Calculated properties

* Si(100)-(2×1), with one H on each dimer atom, band of the symmetric C-H stretch of CH3 bonded to O (3 modes per cell) at the reacting site after the step Si-H* + Hf(OMe)4 → Si-Hf(OMe)3* + MeOH, 1.2 nm² cell: PBEsol (remark: not checked against measurements; the product may have lower forms) IR band intensity per simulation cell (electric field along the surface normal) 45 km/mol
* β-Si3N4(0001) with 6.0 NH2 and 6.0 NH per nm², band of the N-H stretch of weakly hydrogen-bonded NH bonded to two Si (3 modes per cell) at the reacting site before the step N-H* + HfBr4 → N-HfBr3* + HBr, 1.5 nm² cell: rev-vdW-DF2 (remark: not checked against measurements) IR band intensity per simulation cell (electric field along the surface normal) 38 km/mol
* α-cristobalite SiO2(101) with 4.9 single silanols per nm², band of the antisymmetric deformation of CH3 bonded to O (6 modes per cell) at the reacting site after the step Hf-O-H* + Ti(OMe)4 → Hf-O-Ti(OMe)3* + MeOH (earlier: HfCl4 binds at O-H and loses Cl as HCl, then H2O replaces the grafted group's Cl with OH, releasing HCl (three times)), 1.6 nm² cell: PBEsol (remark: not checked against measurements; the product may have lower forms) IR band intensity per simulation cell (electric field along the surface normal) 13 km/mol
* bare Mo(110), band of the C-H stretch of CH2 bonded to C and three Mo (the higher in wavenumber of 2 such; one mode per cell) at the reacting site after the step Et* → CH2=CH2* + H* (earlier: Et is adsorbed alone), 1.1 nm² cell: PBEsol (remark: not checked against measurements; the product may have lower forms) IR band intensity per simulation cell (electric field along the surface normal) 0.0 km/mol
* adsorbate-free (-111) face of monoclinic-phase ZrO2, band of the Hf-O stretch of O bonded to Hf and two Zr (mixed with the skeletal bend at Zr bonded to seven O; one mode per cell) at the reacting site before the step HfCl3* → HfCl2* + Cl* (earlier: HfCl4 dissociates at its bond to Cl), 1.3 nm² supercell: PBEsol (remark: not checked against measurements; rough, from few k-points) integrated IR absorption intensity per cell, summed over both in-plane polarisations 370 km/mol
* OH-terminated α-Al2O3(0001) with 15.3 bridging OH nm⁻², band of the O-H stretch of weakly hydrogen-bonded OH bonded to two Al (the lower in wavenumber of 2 such; one mode per cell) at the reacting site before the step O-H* + O-SiMe2(NMe2)* → (O)2SiMe2* + HNMe2 (earlier: SiMe2(NMe2)2 binds at O-H and loses NMe2 as HNMe2), 1.4 nm² supercell: r2SCAN+rVV10 (remark: not checked against measurements) IR band intensity per simulation cell (electric field along the surface normal) 27 km/mol
* hydroxylated m-HfO2(-111) with 2.3 terminal and 2.3 bridging OH groups per nm², band of the C-H stretch of CH2 bonded to C and Ga (mixed with the C-H stretch of CH3 bonded to C; the higher in wavenumber of 2 such; one mode per cell) at the reacting site after the step O-H* + GaEt3 → O-GaEt2* + C2H6, 1.3 nm² supercell: PBEsol (remark: not checked against measurements; the product may have lower forms; rough, from few k-points) integrated IR absorption intensity per cell, summed over both in-plane polarisations 15 km/mol
* clean (111) surface of iridium, band of the bend of CH bonded to two C and Ru (mixed with the C-C stretch of CH bonded to two C and Ru; the highest in wavenumber of 5 such; one mode per cell) at the reacting site after the step Ru(EtCp)2 → C14H17Ru* + H* (Ru(EtCp)2 dissociates at a C-H bond of an ethyl's CH3), 1.0 nm² supercell: r2SCAN+rVV10 (remark: not checked against measurements; the product may have lower forms) IR band intensity per simulation cell (electric field along the surface normal) 0.0 km/mol
* amorphous InGaZnO4 surface model (OH coverage = 6.9 nm⁻²), band of the antisymmetric Si-C stretch of CH3 bonded to Si (mixed with the rock of CH3 bonded to Si; skeletal bend at Si bonded to two C and two O; one mode per cell) at the reacting site after the step O-H* + O-SiMe2(NMe2)* → (O)2SiMe2* + HNMe2 (earlier: SiMe2(NMe2)2 binds at O-H and loses NMe2 as HNMe2), 1.2 nm² supercell: rev-vdW-DF2 (remark: not checked against measurements; one small patch, and a learned potential made the glass; the product may have lower forms) IR band intensity per simulation cell (electric field along the surface normal) 25 km/mol
* clean (0001) surface of ruthenium, band of the skeletal bend at C bonded to O and W (mixed with the skeletal bend at C bonded to O, two Ru and W; skeletal bend at W bonded to five C and four Ru; the lower in wavenumber of 2 such; 2 modes per cell) at the reacting site before the step W(CO)5* → W(CO)4* + CO* (earlier: W(CO)6 dissociates at its bond to CO), 1.0 nm² supercell: r2SCAN+rVV10 (remark: not checked against measurements) IR band intensity per simulation cell (electric field along the surface normal) 0.5 km/mol
* unpassivated Ge(100) reconstructed into asymmetric dimers with p(2×2) periodicity, band of the C-C stretch of CH3 bonded to C (mixed with the N-C stretch of CH2 bonded to C and N; the 3rd highest in wavenumber of 3 such; one mode per cell) at the reacting site after the step Hf(NEtMe)4 → Hf(NEtMe)3* + NEtMe*, 1.3 nm² supercell: PBEsol (remark: not checked against measurements; another conformer than in r2SCAN+rVV10; the product may have lower forms; rough, from few k-points) integrated IR absorption intensity per cell, summed over both in-plane polarisations 24 km/mol